- PtIrMo6 (No. 200): HSE06 (remark: doubtful: it includes the strain energy of another functional's geometry) E_mix (ref. Mo3Ir and Mo3Pt, both Pm-3n) 8.801 meV/atom